Q: What does r²SCAN+rVV10 give for the reaction SiHCl3(g) → SiCl3* + H* (dissociative adsorption) at the two atoms of one dimer (bare Si and bare Si) on otherwise Cl-covered Si(001)-2×1 (2.36 nm² cell) (remark: not checked against measurements)?
A: The energy change on reactant adsorption (adsorbed minus separated) is -0.61 eV and the final-state energy referenced to the separated reactants is -2.24 eV.